DFT results

a learned potential, in random cells that it relaxed and DFT didn't predicts that Nb5Se2S2 in C2/m (pair: S Se) has an E_ord (MLIP energies, cells relaxed with the MLIP and not DFT) of 9 meV atom⁻¹. a learned potential, in random cells that it relaxed and DFT didn't gives Ga4Al2O9 in P-3c1 (pair: Al Ga) an E_ord (MLIP energies, cells relaxed with the MLIP and not DFT) of 2 meV atom⁻¹. a learned potential, in random cells that it relaxed and DFT didn't gives Ti8C3N2 in C2/m (pair: C N) an E_ord (MLIP energies, cells relaxed with the MLIP and not DFT) of 3 meV atom⁻¹. a learned potential, in random cells that it relaxed and DFT didn't gives SmCdGa in P-62m (pair: Cd Ga) an E_ord (MLIP energies, cells relaxed with the MLIP and not DFT) of 89 meV atom⁻¹. a learned potential, in random cells that it relaxed and DFT didn't gives indium gallium zinc oxide in R3m (pair: Ga Zn) an E_ord (MLIP energies, cells relaxed with the MLIP and not DFT) of 0.0 meV atom⁻¹.